First-principles data

Formula	Symmetry	System	Functional	Remark	Result
iron diarsenide (FeAs2)	No. 58	-	HSE06 with spin–orbit coupling	-	undoped conductivity over relaxation time (600 K) 3.7e-05 ×10¹⁸ per Ω m s; undoped conductivity over relaxation time (900 K) 0.0049 ×10¹⁸ per Ω m s
C2/m Ni3Sn4(100) on Pnma Sr2Ge(001)	-	-	r2SCAN+rVV10	this method failed a lab check: work of separation	work of separation 1.35 J/m²
LiB(OH)4	Pbca	at 300 K	r²SCAN	-	heat capacity weighted anharmonic linewidth percent of frequency 2.5
Dy2OS2	No. 62	O-on-S antisite, 4c site (0.4, 0.25, 0.01), most favorable growth conditions for this defect	r2SCAN with HSE06 band edges	-	formation energy with Fermi level in mid gap 1.24 eV